Calculated properties

| compound | symmetry | system | method | remark | result |
|---|---|---|---|---|---|
| Cu5Au5Al2 | C2/m | (31-3) surface, slab: large | RPBE | - | RPBE ΔE_ads(*H) -0.02 eV; RPBE ΔE_ads(*S) -1.22 eV; hydrogen adsorption energy minus sulfur adsorption energy calculated with the RPBE functional 1.20 eV |
| magnesium silver antimonide (MgAgSb) | F-43m, cubic | (110) surface plane, slab: large | RPBE | - | RPBE ΔE_ads(*H) 0.213 eV |
| Ta2Ni3Ru3 (112) surface | Pmmm, orthorhombic | - | RPBE | - | RPBE ΔE_ads(*H) -0.76 eV |
| AgCuHgGeTe4 | I-4 | (110) surface | RPBE | - | RPBE ΔE_ads(*H) 0.51 eV |
| ZrCo2B2 (001) surface | I4/mmm, tetragonal | - | RPBE | - | RPBE ΔE_ads(*H) -0.37 eV |
| TaPd2Cu (001) surface | Pmmn, orthorhombic | slab: large | RPBE | - | RPBE ΔE_ads(*H) -0.18 eV; E_ads of OH (RPBE) -0.75 eV; E_ads(H) − E_ads(OH) (RPBE) 0.56 eV |
| Cu2BeGeTe4 (100) surface | I-4, tetragonal | - | RPBE | - | RPBE ΔE_ads(*H) 0.34 eV |
| Sr5Cd3 (001) surface | I4/mcm, tetragonal | - | RPBE | - | RPBE ΔE_ads(*H) -0.46 eV |
| Zr6ZnO (121) surface | P-1, triclinic | - | RPBE | - | RPBE ΔE_ads(*H) -1.15 eV |
| MgPdIn (111) surface | F-43m, cubic | - | RPBE | - | RPBE ΔE_ads(*H) 0.00 eV; E_ads of OH (RPBE) -0.49 eV; E_ads(H) − E_ads(OH) (RPBE) 0.49 eV |
| BaAg5 | P6/mmm | (11-21) surface, slab: large | RPBE | relaxed again to a volume 9% larger than its try's | RPBE ΔE_ads(*H) 0.062 eV |
| Fe7GaAl4 (10-14) surface | P-3m1, trigonal | - | RPBE | - | RPBE ΔE_ads(*H) -0.30 eV; E_ads of CH3 (RPBE) 0.89 eV; E_ads(H) − E_ads(CH3) (RPBE) -1.19 eV |
| Co4Zn (310) surface | I4/m, tetragonal | - | RPBE | - | RPBE ΔE_ads(*H) -0.43 eV; E_ads of OH (RPBE) -0.27 eV; E_ads(H) − E_ads(OH) (RPBE) -0.16 eV |
| Co2FeAl (110) surface | Fm-3m, cubic | - | RPBE | - | RPBE ΔE_ads(*H) -0.65 eV |
| Mo6Fe7 | R-3m | (0001) surface | RPBE | - | RPBE ΔE_ads(*H) -0.72 eV |
| Pt2Bi3Sb | P21 | (100) surface, slab: large | RPBE | - | RPBE ΔE_ads(*H) 0.11 eV; E_ads of CO (RPBE) -0.60 eV; E_ads(H) − E_ads(CO) (RPBE) 0.71 eV |
| HgCdSeS (11-20) surface | R3m, rhombohedral | - | RPBE | relaxed again to a volume 12% larger than its try's | RPBE ΔE_ads(*H) 0.52 eV |
| Co3Sn2Si (001) surface | P1, triclinic | - | RPBE | - | RPBE ΔE_ads(*H) -0.23 eV; RPBE ΔE_ads(*O) -0.08 eV; hydrogen adsorption energy minus oxygen adsorption energy calculated with the RPBE functional -0.15 eV |
| PrPdIn5 (112) surface | P4/mmm, tetragonal | - | RPBE | - | RPBE ΔE_ads(*H) 0.15 eV |
| wurtz-kesterite copper zinc silicon sulfide (010) surface | - | - | RPBE | - | RPBE ΔE_ads(*H) 1.10 eV |
| Hf4C3N (01-18) surface | R-3m, rhombohedral | slab: large | RPBE | - | RPBE ΔE_ads(*H) -0.18 eV |
| HfZr3N2 (20-21) surface | P-3m1, trigonal | - | RPBE | - | RPBE ΔE_ads(*H) -1.34 eV |
| MgHg4Te5 | I-4m2 | - | RPBE | relaxed again to a volume 10% larger than its try's | RPBE ΔE_ads(*H) 0.92 eV |
| In4PbBi3 (213) surface | I4/mcm, tetragonal | - | RPBE | relaxed again to a volume 10% larger than its try's | RPBE ΔE_ads(*H) 0.66 eV; E_ads of OH (RPBE) 0.12 eV; E_ads(H) − E_ads(OH) (RPBE) 0.54 eV |